Computed values

KFe2Ge4O11(OH) (space group P-1)
functional: r²SCAN+U
volume: 10.8 Å³/atom

NiIr6Ge14 (space group Im-3m)
functional: DFT (r2SCAN)
formation energy: -0.15 eV/atom

Ta2ON2 (space group Cmc21)
functional: DFT (r2SCAN)
volume: 11.4 Å³/atom

Nb4Fe5Ge3 (space group Amm2)
functional: DFT (r2SCAN)
remark: the magnetic order is undecided
largest atomic moment: 2.52 μB
magnetisation: 0.16 T
size of the spin polarisation at Fermi level: 18 %
lead of parallel spins over the best other order: -2.3 meV per magnetic atom